formula; symmetry; case; method; ΔE_sub [eV]
Sn3SiGe4; #215; Sb atom occupying a Si lattice site (Sb_Si), 1 out of 4; PET-OMat-S (machine-learned potential); 0.08
Hf2Ti2NbN5; #160; Ta atom occupying a Nb lattice site (Ta_Nb), 1 out of 4; r2SCAN; 0.07